Crystal; Case; Theory; Remark; Result
CO₂* → CO* + O* on Ir(211) with 5.5 × 10¹⁴ O atoms/cm² present beforehand; slab area 1.09 × 10⁻¹⁴ cm² per cell; harmonic transition-state theory on r2SCAN+rVV10//rev-vdW-DF2; the same calculation in rev-vdW-DF2 missed its lab check on clean surfaces' barriers; "log10 of the forward rate constant in s⁻¹ (200 °C) 3.3; log10 of the forward rate constant in s⁻¹ (300 °C) 4.5; log10 of the forward rate constant in s⁻¹ (400 °C) 5.4; log10 of the backward rate constant in s⁻¹ (300 °C, per site at unit coverages) 5.6; log10 of the reaction probability per collision from the gas (300 °C, if the layer doesn't block it) -6.4"
N₂H₄* + F* → NH₂NH* + HF* on Rh(111) predosed to 9.9 F per nm²; slab area 1.01 × 10⁻¹⁴ cm² per cell; harmonic transition-state theory on rev-vdW-DF2; this method missed its lab check on clean surfaces' barriers; "log10 of the forward rate constant in s⁻¹ (200 °C, per site at unit coverages) 7.2; log10 of the forward rate constant in s⁻¹ (300 °C, per site at unit coverages) 8.2; log10 of the forward rate constant in s⁻¹ (400 °C, per site at unit coverages) 8.9"
dissociation of adsorbed N(CH₃)₃ into adsorbed CH₃N(CH₂)CH₃ and H on the Al/Ru-terminated RuAl(110) surface; -; harmonic transition-state theory on rev-vdW-DF2; this method missed its lab check on barriers; "log10 of the forward rate constant in s⁻¹ (200 °C) 7.7; log10 of the forward rate constant in s⁻¹ (300 °C) 8.6; log10 of the forward rate constant in s⁻¹ (400 °C) 9.2; log10 of the backward rate constant in s⁻¹ (300 °C, per site at unit coverages) 5.2; log10 of the reaction probability per collision from the gas (300 °C) -0.1"
H atom transfer from adsorbed CH₃C(C)CH₂ to the Si-terminated Mo₅Si₃(110) surface, leaving CH₃C(C)CH*; -; harmonic transition-state theory on RPBE//rev-vdW-DF2; -; "log10 of the forward rate constant in s⁻¹ (200 °C) 3.0; log10 of the forward rate constant in s⁻¹ (300 °C) 4.9; log10 of the forward rate constant in s⁻¹ (400 °C) 6.3; log10 of the backward rate constant in s⁻¹ (300 °C, per site at unit coverages) 5.1"
the reaction H2O* → OH* + H* on Mo(110) precovered with 12.5 CO per nm²; 1.12 nm² cell; harmonic transition-state theory on optB88-vdW//rev-vdW-DF2; the same calculation in rev-vdW-DF2 missed its lab check on clean surfaces' barriers; "log10 of the forward rate constant in s⁻¹ (200 °C) 7.6; log10 of the forward rate constant in s⁻¹ (300 °C) 8.7; log10 of the forward rate constant in s⁻¹ (400 °C) 9.4; log10 of the backward rate constant in s⁻¹ (300 °C, per site at unit coverages) 0.2"
SiCl₄* → SiCl₃* + Cl* on Si-terminated tetragonal WSi₂(112) with 14.5 preadsorbed Si atoms/nm²; slab area 1.24 × 10⁻¹⁴ cm² per cell; harmonic transition-state theory on r2SCAN+rVV10//rev-vdW-DF2; "the same calculation in rev-vdW-DF2 missed its lab check on clean surfaces' barriers; an adsorbed state may be short-lived; the search may have missed a lower arrangement of the layer; the saddle is mainly another motion than the bond's breaking"; "log10 of the forward rate constant in s⁻¹ (200 °C) 6.9; log10 of the forward rate constant in s⁻¹ (300 °C) 7.8; log10 of the forward rate constant in s⁻¹ (400 °C) 8.5"
CoH(PF₃)₄(ad) → Co(PF₃)₄(ad) + H(ad) on Co/Si-terminated CoSi(100) precovered with 3.8 × 10¹⁴ I atoms/cm²; slab area 1.56 × 10⁻¹⁴ cm² per cell; harmonic transition-state theory on rev-vdW-DF2; "this method missed its lab check on clean surfaces' barriers; the search may have missed a lower arrangement of the layer; may be too fast, as any rise to the separated fragments isn't counted"; "log10 of the forward rate constant in s⁻¹ (200 °C) 4.9; log10 of the forward rate constant in s⁻¹ (300 °C) 6.2; log10 of the forward rate constant in s⁻¹ (400 °C) 7.2"
reaction Zr(CH3O)(MeCp)2(CH3)* → Zr(CH3O)(MeCp)2* + CH3* on Al-terminated D023-ZrAl3(110); -; harmonic transition-state theory on optB88-vdW//rev-vdW-DF2; the same calculation in rev-vdW-DF2 missed its lab check on barriers; "log10 of the forward rate constant in s⁻¹ (200 °C) 8.3; log10 of the forward rate constant in s⁻¹ (300 °C) 9.2; log10 of the forward rate constant in s⁻¹ (400 °C) 9.8; log10 of the backward rate constant in s⁻¹ (300 °C, per site at unit coverages) 1.4; log10 of the reaction probability per collision from the gas (300 °C) 0.0"
reaction SiH3N(CH3)2* → N(CH3)2* + SiH3* on Ni-terminated δ-Ni2Si(100) (axes b < a < c) precovered with 3.8 N(CH3)2 per nm²; slab area 1.05 × 10⁻¹⁴ cm² per cell; harmonic transition-state theory on optB88-vdW//rev-vdW-DF2; "the same calculation in rev-vdW-DF2 missed its lab check on clean surfaces' barriers; the surface itself rearranges; the layer rearranges into a higher form than its reference, and a lower one may exist; the barrier may be too high, as the path starts above the reactants' lowest state; may be too fast, as any rise to the separated fragments isn't counted"; "log10 of the forward rate constant in s⁻¹ (200 °C) -11.0; log10 of the forward rate constant in s⁻¹ (300 °C) -7.1; log10 of the forward rate constant in s⁻¹ (400 °C) -4.4"
reaction HCOOH* → HCO* + OH* on Ru(0001) precovered with 1.3 hfac per nm²; 1.59 nm² cell, hfac: hexafluoroacetylacetonate; harmonic transition-state theory on r2SCAN+rVV10//rev-vdW-DF2; "the same calculation in rev-vdW-DF2 missed its lab check on clean surfaces' barriers; an adsorbed state may be short-lived"; "log10 of the forward rate constant in s⁻¹ (200 °C) 8.5; log10 of the forward rate constant in s⁻¹ (300 °C) 9.2; log10 of the forward rate constant in s⁻¹ (400 °C) 9.7"
Zn(C₂H₅)₂* + WCl₅* → Zn(C₂H₅)₂Cl* + WCl₄* on W(110); -; harmonic transition-state theory on r2SCAN+rVV10//rev-vdW-DF2; "the same calculation in rev-vdW-DF2 missed its lab check on barriers; only an estimate, as no saddle converged"; "log10 of the forward rate constant in s⁻¹ (200 °C, per site at unit coverages) 3.2; log10 of the forward rate constant in s⁻¹ (300 °C, per site at unit coverages) 5.2; log10 of the forward rate constant in s⁻¹ (400 °C, per site at unit coverages) 6.4"
CuCl dissociation (CuCl* → Cu* + Cl*) on Al-terminated θ-CuAl₂(001) carrying 6.2 preadsorbed C₂H₅ per square nanometre; slab area 1.46 × 10⁻¹⁴ cm² per cell; harmonic transition-state theory on RPBE//rev-vdW-DF2; "the surface itself rearranges; the layer has a lower arrangement that the search missed"; "log10 of the forward rate constant in s⁻¹ (200 °C) 5.1; log10 of the forward rate constant in s⁻¹ (300 °C) 6.4; log10 of the forward rate constant in s⁻¹ (400 °C) 7.4"
fragmentation of surface-bound Ni(cyclo[CCHCHCHCH])(CH₂CHCH₂) into Ni(CH₂CHCH₂) and cyclo[CCHCHCHCH] adsorbates on aluminum-terminated NiAl(100); -; harmonic transition-state theory on optB88-vdW//rev-vdW-DF2; "the same calculation in rev-vdW-DF2 missed its lab check on barriers; an adsorbate's ring lies on the surface, and has nearly left its metal; the saddle has no imaginary mode on a rigid slab; close to its periodic image, so may depend on the cell's size"; "log10 of the forward rate constant in s⁻¹ (200 °C) 8.8; log10 of the forward rate constant in s⁻¹ (300 °C) 9.6; log10 of the forward rate constant in s⁻¹ (400 °C) 10.2"
decomposition of surface-bound CH₃COH to surface-bound CH₃CO and hydrogen adatom on Pt(111); -; harmonic transition-state theory on rev-vdW-DF2; this method missed its lab check on barriers; "log10 of the forward rate constant in s⁻¹ (200 °C) 11.7; log10 of the forward rate constant in s⁻¹ (300 °C) 11.9; log10 of the forward rate constant in s⁻¹ (400 °C) 12.1; log10 of the backward rate constant in s⁻¹ (300 °C, per site at unit coverages) 10.0"
Cu–CH₃C(O)CHC(CH₂)O bond cleavage in Cu(CH₃C(O)CHC(CH₂)O)*, giving Cu* and CH₃C(O)CHC(CH₂)O*, on Al/Cu-terminated η2-CuAl(001) (axes b < c < a); -; harmonic transition-state theory on optB88-vdW//rev-vdW-DF2; the same calculation in rev-vdW-DF2 missed its lab check on barriers; "log10 of the forward rate constant in s⁻¹ (200 °C) 6.9; log10 of the forward rate constant in s⁻¹ (300 °C) 7.9; log10 of the forward rate constant in s⁻¹ (400 °C) 8.7; log10 of the backward rate constant in s⁻¹ (300 °C, per site at unit coverages) 6.2"
reaction of adsorbed N,N'-dimethylacetamidinate with adsorbed H₂O₂ to give adsorbed N,N'-dimethylacetamidine and adsorbed OOH on Co(0001); HMe-amd: N,N'-dimethylacetamidine, Me-amd: N,N'-dimethylacetamidinate; harmonic transition-state theory on rev-vdW-DF2; "this method missed its lab check on barriers; a reactant or product has no intact minimum"; "log10 of the forward rate constant in s⁻¹ (200 °C, per site at unit coverages) 11.7; log10 of the forward rate constant in s⁻¹ (300 °C, per site at unit coverages) 11.6; log10 of the forward rate constant in s⁻¹ (400 °C, per site at unit coverages) 11.5"
dissociation of adsorbed SiClI into adsorbed SiCl and I on the Si/Ti-terminated Ti₅Si₃(0001) surface; -; harmonic transition-state theory on RPBE//rev-vdW-DF2; "the program warned about an electronic state; further bonds break past the saddle"; "log10 of the forward rate constant in s⁻¹ (200 °C) 1.6; log10 of the forward rate constant in s⁻¹ (300 °C) 3.5; log10 of the forward rate constant in s⁻¹ (400 °C) 4.9; log10 of the backward rate constant in s⁻¹ (300 °C, per site at unit coverages) -3.0"
dissociation of adsorbed CH₃CC into adsorbed CH₂CC and H on the Co/Si-terminated CoSi₂(110) surface; -; harmonic transition-state theory on RPBE//rev-vdW-DF2; -; "log10 of the forward rate constant in s⁻¹ (200 °C) -1.3; log10 of the forward rate constant in s⁻¹ (300 °C) 1.1; log10 of the forward rate constant in s⁻¹ (400 °C) 2.7; log10 of the backward rate constant in s⁻¹ (300 °C, per site at unit coverages) 4.6"
the reaction Pt(CH3)2(CO)2* → Pt(CH2)(CH3)(CO)2* + H* on Si-terminated PtSi(011) (axes b < a < c) precovered with 15.8 Si per nm²; 1.58 nm² cell; harmonic transition-state theory on optB88-vdW//rev-vdW-DF2; "the same calculation in rev-vdW-DF2 missed its lab check on clean surfaces' barriers; the surface itself rearranges; the search may have missed a lower arrangement of the layer; a lower path, on which other bonds change too, may exist; may be too fast, as any rise to the separated fragments isn't counted"; "log10 of the forward rate constant in s⁻¹ (200 °C) -2.0; log10 of the forward rate constant in s⁻¹ (300 °C) 0.6; log10 of the forward rate constant in s⁻¹ (400 °C) 2.4; log10 of the reaction probability per collision from the gas (300 °C) -5.7"
*Al(CH₃CH(CH₂)CH₃)3F + *IrF₅ → *Al(CH₃CH(CH₂)CH₃)2F + *Ir(CH₃CH(CH₂)CH₃)F₅ over IrAl(110) (Al/Ir-terminated); -; harmonic transition-state theory on RPBE//rev-vdW-DF2; "a bond is so stretched that an adsorbate may be little more than its pieces; the barrier may be far too high, as the path may not begin at the reactant's lowest pose; the path may not begin at the reactant's pose; only an estimate, as no saddle converged"; "log10 of the forward rate constant in s⁻¹ (200 °C, per site at unit coverages) -0.5; log10 of the forward rate constant in s⁻¹ (300 °C, per site at unit coverages) 1.8; log10 of the forward rate constant in s⁻¹ (400 °C, per site at unit coverages) 3.4; log10 of the backward rate constant in s⁻¹ (300 °C, per site at unit coverages) -3.9"
the reaction H2* → 2 H* on Ni/Si-terminated NiSi(010) (axes b < a < c); -; harmonic transition-state theory on r2SCAN+rVV10//rev-vdW-DF2; the same calculation in rev-vdW-DF2 missed its lab check on barriers; "log10 of the forward rate constant in s⁻¹ (200 °C) 10.0; log10 of the forward rate constant in s⁻¹ (300 °C) 10.5; log10 of the forward rate constant in s⁻¹ (400 °C) 10.8; log10 of the backward rate constant in s⁻¹ (300 °C, per site at unit coverages) 2.0; log10 of the reaction probability per collision from the gas (300 °C) -2.8"
elementary step SiHCl₃* → SiHCl₂* + Cl* on the Cl-precovered (8.9 per nm²) Si-terminated Mo₃Si(110) surface; slab area 1.35 × 10⁻¹⁴ cm² per cell; harmonic transition-state theory on optB88-vdW//rev-vdW-DF2; "the same calculation in rev-vdW-DF2 missed its lab check on clean surfaces' barriers; the saddle has no imaginary mode on a rigid slab; the surface itself rearranges; the layer rearranges into a higher form than its reference, and a lower one may exist; DFT didn't follow the whole path; the saddle is mainly another motion than the bond's breaking"; "log10 of the forward rate constant in s⁻¹ (200 °C) -25.4; log10 of the forward rate constant in s⁻¹ (300 °C) -19.2; log10 of the forward rate constant in s⁻¹ (400 °C) -14.7; log10 of the reaction probability per collision from the gas (300 °C, if the layer doesn't block it) -32.1"
reaction Ni(CH2CHCH2)(Cp)* → Ni(CH2CHCH2)* + (Cp)* on Si-terminated NiSi2(111) precovered with 2.6 N(CH3)2 per nm²; slab area 1.15 × 10⁻¹⁴ cm² per cell; harmonic transition-state theory on optB88-vdW//rev-vdW-DF2; "the same calculation in rev-vdW-DF2 missed its lab check on clean surfaces' barriers; may be too fast, as any rise to the separated fragments isn't counted"; "log10 of the forward rate constant in s⁻¹ (200 °C) 7.4; log10 of the forward rate constant in s⁻¹ (300 °C) 8.4; log10 of the forward rate constant in s⁻¹ (400 °C) 9.1; log10 of the reaction probability per collision from the gas (300 °C, if the layer doesn't block it) 0.0"
the reaction Al(CH3)2Cl* → Al(CH3)2* + Cl* on Al-terminated γ-TiAl(110) precovered with 3.7 CH3CH(CH3)O per nm²; 1.37 nm² cell; harmonic transition-state theory on optB88-vdW//rev-vdW-DF2; "the same calculation in rev-vdW-DF2 missed its lab check on clean surfaces' barriers; an adsorbed state may be short-lived; the layer rearranges into a higher form than its reference, and a lower one may exist; the search may have missed a lower arrangement of the layer; no saddle, as the path falls straight to the products; may be too fast, as any rise to the separated fragments isn't counted"; "log10 of the forward rate constant in s⁻¹ (200 °C) 6.7; log10 of the forward rate constant in s⁻¹ (300 °C) 7.1; log10 of the forward rate constant in s⁻¹ (400 °C) 7.5"